Simulation summary

r2SCAN+rVV10 predicts that a surface Hf atom (bonded to 5 O, and to O of the adsorbate; 0.8 Å below the adsorbate-free surface's top heavy atom) beside intact adsorbed CO2 on clean m-HfO₂(001) (areal coverage of 0.95 per square nanometer) (remark: the surface is metastable, as it has a lower form) has a shortest bond length Hf-O of 2.01 Å, a longest bond length Hf-O of 2.24 Å and a bond length Hf-O (to the adsorbate) of 2.30 Å.